DFT results

At the GGA-PBEsol level, a neutral v_In center (site 4 of 5) in In5GaP3As3 in Pm (relative to the pure elements, supercell of 24 atoms) (remark: doubtful) shows an energy of formation of 3.71 eV.

According to GGA-PBEsol, a neutral H_i center in ScZnIn2 in Cmcm (relative to the pure elements, supercell of 32 atoms) has an energy of formation of 0.29 eV.

According to GGA-PBEsol, a neutral v_Al center (next to 4 Al, 4 Pt and 4 W) in WPtAl in I-4m2 (relative to the pure elements, supercell of 24 atoms) has an energy of formation of 2.66 eV.

At the GGA-PBEsol level, a neutral Ag_Al center (next to 3 Ir) in IrAg2CuAl4 in P3m1 (relative to the pure elements, supercell of 32 atoms) shows an energy of formation of 1.89 eV.

At the HSE06 level, a neutral v_Al center (site 1 of 3) in Ba2Ag3Al4Sn in P-4m2 (relative to the pure elements, supercell of 30 atoms) (remark: doubtful: it includes the strain energy of another functional's geometry) shows an energy of formation of 0.78 eV.

According to r2SCAN+D3(BJ)-ATM, a neutral v_Cd center (site 1 of 6) in Cd6STe5 in P3m1 (relative to the pure elements, supercell of 36 atoms) (remark: doubtful: it includes the strain energy of another functional's geometry) has an energy of formation of 3.32 eV.

At the HSE06 level, a neutral Cu_Pd center (next to 6 Cu and 6 Pd) in Pd5Cu4 in I4/mmm (supercell size: 27 atoms, chemical potential limit: Cu-rich) (remark: doubtful: it includes the strain energy of another functional's geometry) shows an energy of formation of -0.48 eV.

According to HSE06, a neutral F_i center in KBrF4 in I4/mcm (relative to the pure elements, supercell of 24 atoms) (remark: doubtful: it includes the strain energy of another functional's geometry) has an energy of formation of 0.86 eV.

According to GGA-PBEsol, a neutral v_Sb center (site 3 of 3) in InGa5As3Sb3 in Pmm2 (relative to the pure elements, supercell of 24 atoms) has an energy of formation of 2.42 eV.

According to GGA-PBEsol, a neutral N vacancy (site 1 of 3) in Ga2Al4N3P3 in P3m1 (48-atom cell, from the pure elements) has an energy of formation of 3.72 eV.

At the OFR2 level, a neutral Li vacancy in NaLi2AcP2 in P-3m1 (54-atom cell, from the pure elements) (remark: doubtful: it includes the strain energy of another functional's geometry) shows an energy of formation of 1.70 eV.

At the r2SCAN+SOC level, a neutral Nb-on-Al antisite in Sr3NbAl2O9 in P-3m1 (45-atom cell, from the pure elements) shows an energy of formation of -3.77 eV.